First-principles data

Task: estimate the LDA result for Sc3HfC2 (P-3m1).
Answer: elastic shear modulus 59 GPa and Young's modulus E 146 GPa

Q: What does r2SCAN+rVV10 give for rhombohedral BaHfSb$_2$ (No. 166)?
A: The formation energy from the elements is -0.9 eV/atom.

Q: What does r2SCAN+rVV10 give for tetragonal Ba$_4$O$_5$Y$_2$ (No. 123)?
A: The formation energy from the elements is -2.8 eV/atom.

Task: estimate the r2SCAN result for cubic CaN$_2$Ta (No. 227).
Answer: D$_{calc}$ 8.62 g/cc, formation energy with respect to competing phases 35 meV/atom, E$_{coh}$ 6.32 eV/atom and density of states at the Fermi energy 0.22 per eV per atom

Task: estimate the HSE06 result for ZnAlAsTe (P-421m).
Answer: calculated direct gap E$_g$^dir 2.39 eV and calculated energy gap including spin-orbit interaction 2.19 eV

Q: What does r2SCAN give for orthorhombic SSe$_5$W$_3$ (No. 36)?
A: The D$_{calc}$ is 8.46 g/cc, the formation energy with respect to competing phases is 1 meV/atom and the E$_{coh}$ is 5.05 eV/atom.

Task: estimate the r2SCAN+rVV10 result for NaBeSb (P63/mmc).
Answer: bulk modulus 38 GPa

Q: What does r2SCAN+rVV10 give for orthorhombic Ga$_4$NaNdSe$_8$ (No. 70)?
A: The formation energy from the elements is -1.1 eV/atom.

Task: estimate the r2SCAN+rVV10 result for NaSc2B3 (P-3m1, No. 164).
Answer: average volume per atom 14 Å³ per atom

Task: estimate the r2SCAN result for tetragonal Ni$_7$Si (No. 123).
Answer: formation energy from the elements -0.2 eV/atom

Q: What does HSE06 give for tetragonal O$_5$SiSr$_3$ (No. 130)?
A: The calculated direct gap E$_g$^dir is 5.68 eV and the calculated energy gap including spin-orbit interaction is 5.65 eV.

Task: estimate the LDA result for trigonal Ba$_5$Hf$_{12}$N$_{18}$ (No. 162).
Answer: elastic shear modulus 113 GPa and Young's modulus E 280 GPa

Q: What does r2SCAN give for monoclinic IrLaO$_6$Rb$_3$ (No. 5)?
A: The D$_{calc}$ is 5.72 g/cc, the formation energy with respect to competing phases is 155 meV/atom and the E$_{coh}$ is 4.47 eV/atom.

Task: estimate the r2SCAN result for cubic AgBaNaO$_4$Si (No. 198).
Answer: formation energy from the elements -2.3 eV/atom

Task: estimate the HSE06 result for triclinic Ba$_4$Nb$_2$O$_{17}$Rb$_4$TiW (No. 1).
Answer: calculated direct gap E$_g$^dir 5.05 eV and calculated energy gap including spin-orbit interaction 5.00 eV

Q: What does r2SCAN+U give for NiAl2GeO6 (R3)?
A: The calculated bandgap is 4.2 eV.

Q: What does r2SCAN give for trigonal IrPd$_3$Sb$_4$ (No. 164)?
A: The average volume per atom is 20 Å³ per atom.

Q: What does r2SCAN give for tetragonal BeGa$_2$Ir$_3$ (No. 99)?
A: The elastic shear modulus is 111 GPa and the Young's modulus E is 290 GPa.

Q: What does PBEsol give for cubic Ba$_7$KNb$_4$O$_{24}$Sc$_4$ (No. 215)?
A: The bulk modulus is 157 GPa.

Task: estimate the G0W0 with spin-orbit coupling result for orthorhombic Ba$_3$BiO$_5$ (No. 31).
Answer: calculated bandgap 3.3 eV

Task: estimate the r2SCAN result for trigonal FeNi$_2$Si$_3$ (No. 164).
Answer: D$_{calc}$ 6.59 g/cc, formation energy with respect to competing phases 184 meV/atom, E$_{coh}$ 4.90 eV/atom and density of states at the Fermi energy 0.20 per eV per atom

Q: What does r2SCAN+rVV10 give for trigonal La$_2$MgN$_4$Si (No. 152)?
A: The magnetization M is 0.0 μB per atom.

Task: estimate the the study of adsorption in HSE06+D4 (starting from r2SCAN's structures) result for a (111)-oriented surface of cubic InO$_6$Sc$_3$ (No. 206) (slab: large).
Answer: oxygen adsorption energy E$_{ads}$ at the HSE06-D4 level 2.82 eV

Task: estimate the r2SCAN result for rhombohedral Bi$_2$PbS$_4$ (No. 166).
Answer: formation energy from the elements -0.5 eV/atom